Q: What does r2SCAN+rVV10 give for the (100) surface plane of lithium aluminide (LiAl) [Pm-3m]?
A: The work function Φ is 3.0 eV.

Task: estimate the PBE result for the Be<sub>2</sub>Co(001) surface [I4/mmm] (no spin).
Answer: work function Φ 4.1 eV

Q: What does r²SCAN give for the (21-30) surface of Li2Pd [P6/mmm]?
A: The work function Φ is 3.2 eV.

Q: What does PBE give for the BaSn<sub>2</sub>(10-11) surface [P-3m1]?
A: The work function Φ is 3.4 eV.

Q: What does r²SCAN give for the (10-12) surface plane of rhodium monoboride (RhB) [P6<sub>3</sub>/mmc]?
A: The work function Φ is 5.0 eV.

Q: What does PBE give for the PbRhY(10-10) surface [P-62m]?
A: The work function Φ is 3.6 eV.

Task: estimate the PBE result for the Nb<sub>3</sub>Rh<sub>17</sub>(0001) surface [R-3m].
Answer: work function Φ 5.1 eV

Q: What does r2SCAN+rVV10 give for the GeLaNi(001) surface [P4/nmm] (no spin)?
A: The work function Φ is 2.2 eV.

Q: What does r2SCAN+rVV10 give for the AcPt<sub>3</sub>S<sub>4</sub>(211) surface [Pm-3n]?
A: The work function Φ is 4.4 eV.

Q: What does r²SCAN give for the Cu<sub>4</sub>Ge<sub>4</sub>Nd<sub>3</sub>(121) surface [Immm]?
A: The work function Φ is 3.8 eV.

Q: What does r²SCAN give for the LaN<sub>2</sub>Th(010) surface [Pmmn]?
A: The work function Φ is 2.1 eV.

Q: What does PBE give for the (0001) surface of NbNi2Pt6 [P-31m] (no spin)?
A: The work function Φ is 5.2 eV.

Task: estimate the r2SCAN+rVV10 result for the NiS<sub>4</sub>Ti<sub>2</sub>(101) surface [C2/m].
Answer: work function Φ 4.8 eV

Task: estimate the PBE result for the B2 PdY(111) surface.
Answer: work function Φ 3.1 eV

Q: What does r²SCAN give for the (001) surface of Mg4Ga3B6 [Pmmm]?
A: The work function Φ is 4.3 eV.

Q: What does PBE give for the IrLa<sub>2</sub>Mg(311) surface [Fm-3m]?
A: The work function Φ is 2.7 eV.

Q: What does r2SCAN+rVV10 give for the GaHf<sub>2</sub>(211) surface [I4/mcm]?
A: The work function Φ is 4.3 eV.

Q: What does PBE give for the Al<sub>2</sub>Ge<sub>2</sub>La<sub>3</sub>(001) surface [Immm]?
A: The work function Φ is 2.3 eV.

Q: What does r2SCAN+rVV10 give for the (0001) surface plane of calcium-intercalated graphite (C<sub>6</sub>Ca) (another cut)?
A: The work function Φ is 3.2 eV.

Task: estimate the r²SCAN result for the KP<sub>2</sub>Pt<sub>2</sub>(111) surface [C2/m].
Answer: work function Φ 4.0 eV

Task: estimate the r2SCAN+rVV10 result for the HPbPd<sub>3</sub>(110) surface [Pm-3m].
Answer: work function Φ 4.5 eV

Q: What does r²SCAN give for the AsPdPm(10-12) surface [P6<sub>3</sub>/mmc]?
A: The work function Φ is 3.5 eV.

Task: estimate the r²SCAN result for the LaPd<sub>2</sub>Si(101) surface [Pnma].
Answer: work function Φ 2.8 eV

Task: estimate the r2SCAN+rVV10 result for the N<sub>2</sub>Pa<sub>2</sub>Te(11-22) surface [P-3m1].
Answer: work function Φ 2.9 eV

Q: What does r2SCAN+rVV10 give for the (110) surface of OsSb2 [Pnnm]?
A: The work function Φ is 4.3 eV.

Q: What does r²SCAN give for the AsHfTh(001) surface [I4/mmm]?
A: The work function Φ is 2.8 eV.

Q: What does r2SCAN+rVV10 give for the Ca<sub>2</sub>InN(150) surface [Cmcm]?
A: The work function Φ is 3.0 eV.

Task: estimate the PBE result for the Al<sub>6</sub>Ba<sub>3</sub>Ga<sub>2</sub>(001) surface [I4/mmm].
Answer: work function Φ 2.1 eV

Task: estimate the r2SCAN+rVV10 result for the (111) surface of L12 TiPd3 [Pm-3m].
Answer: work function Φ 5.1 eV

Q: What does r2SCAN+rVV10 give for the AlBiKPd<sub>2</sub>(001) surface [I4/mmm]?
A: The work function Φ is 1.9 eV.

Task: estimate the r²SCAN result for the GeNbPt(001) surface [Pnma].
Answer: work function Φ 4.5 eV

Q: What does PBE give for the Al<sub>8</sub>Ba<sub>3</sub>(001) surface [I4/mmm]?
A: The work function Φ is 2.1 eV.